Simulation summary

| compound | system | method | remark | result |
|---|---|---|---|---|
| reaction NiCp(NO)* → Ni(NO)* + (Cp)* on Al/Ni-terminated NiAl(110) precovered with 4.3 C2H5 per nm² | slab area 0.94 × 10⁻¹⁴ cm² per cell | harmonic transition-state theory on RPBE//rev-vdW-DF2 | the layer rearranges into a higher form than its reference, and a lower one may exist; a lower path may have been missed; only an estimate, as no saddle converged; may be too fast, as any rise to the separated fragments isn't counted; the reactant is unbound in this method, so this means little | log10 k_fwd (s⁻¹) at 200 °C -7.5; log10 k_fwd (s⁻¹) at 300 °C -3.7; log10 k_fwd (s⁻¹) at 400 °C -1.0 |
| NH3* + F* → NH2* + HF* step on the (100) surface of Rh | - | harmonic transition-state theory on rev-vdW-DF2 | this method missed its lab check on barriers; a lower minimum lies just before the saddle | 200 °C forward rate constant per site at unit coverages, log10(k/s⁻¹) 6.3; 300 °C forward rate constant per site at unit coverages, log10(k/s⁻¹) 7.3; 400 °C forward rate constant per site at unit coverages, log10(k/s⁻¹) 7.9 |